Simulation summary

[transition-state theory on HSE06-D3(BJ)//r²SCAN+rVV10] a-HfO2 with 6.7 F/nm², tricarbonyl(2,3-dimethylbutadiene)ruthenium adsorbed, 1.19 nm² cell, gas at 10 Pa (remark: not checked against measurements; one patch of a glass that a learned potential made; the slab has a lower form): lg θ_eq for molecular adsorption at 250 °C, with no reactions considered = -3.8
[transition-state theory on r²SCAN+rVV10] bare Ru(0001), tetrakis(dimethylamido)hafnium adsorbed on a full inhibitor layer of pentanenitrile (bound by BuCN → C5H8N* + ½ H2; 2.5 per nm²), 1.57 nm² cell, gas at 10 Pa (remark: not checked against measurements; with estimated vibrations): lg θ_eq for molecular adsorption at 250 °C, with no reactions considered = -7.7
[transition-state theory on r²SCAN+rVV10] amorphous SiO2 with 4.1 OH/nm², Mo(CO)6 adsorbed on a full inhibitor layer of (dimethylamino)dimethyl(octyl)silane (bound by SiMe2(nOct)(NMe2) + H* → SiC10H23* + C2H7N; 2.8 per nm²), 1.45 nm² cell, gas at 10 Pa (remark: not checked against measurements; one patch of a glass that a learned potential made; the slab has a lower form; with estimated vibrations): lg θ_eq for molecular adsorption at 250 °C, with no reactions considered = -6.0
[transition-state theory on rev-vdW-DF2//r²SCAN+rVV10] clean Cu(111), RuO4 adsorbed on a full inhibitor layer of octylphosphonic acid (bound by OctPO3H2 → PC8H18O3* + ½ H2; 5.4 per nm²), less one molecule per cell,, 1.48 nm² cell, gas at 10 Pa (remark: not checked against measurements; it binds more strongly between the inhibitors; the reference layer relaxed to a lower form; with estimated vibrations): lg θ_eq for molecular adsorption at 250 °C, with no reactions considered = -7.9
[transition-state theory on rev-vdW-DF2//r²SCAN+rVV10] clean W(110), (diisopropylamino)silane adsorbed on a full inhibitor layer of butanethiol (bound by BuSH → C4H9S* + ½ H2; 6.1 per nm²), less one molecule per cell,, 1.48 nm² cell, gas at 10 Pa (remark: not checked against measurements; the reference layer relaxed to a lower form; with estimated vibrations): lg θ_eq for molecular adsorption at 250 °C, with no reactions considered = -10.0
[transition-state theory on optB88-vdW//r²SCAN+rVV10] bare TiN(100), MoCl5 adsorbed on a full inhibitor layer of benzoic acid (bound by PhCOOH → C7H5O2* + ½ H2; 5.6 per nm²), less one molecule per cell,, 1.78 nm² cell, gas at 10 Pa (remark: not checked against measurements; each molecule is taken to wait as the bound ion; the adsorbed precursor is ionized, so this holds only at about one per cell; with estimated vibrations): lg θ_eq for molecular adsorption at 400 °C, with no reactions considered = -0.3